Calculated properties

According to ωB97X-D3(BJ), the gas-phase oxygen transfer Rh(Me-amd)(CO)2 + N2O → RhO(Me-amd)(CO)2 + N2 (Me-amd: N,N'-dimethylacetamidinate) has a Hirshfeld charge on the Rh in the first reactant of 0.22 e, a N-O distance (reacting bond in the second reactant) of 1.18 Å, a N-O Mayer bond order (reacting bond in the second reactant) of 1.74 and a Hirshfeld charge on the N at the reaction site in the second reactant of 0.22 e.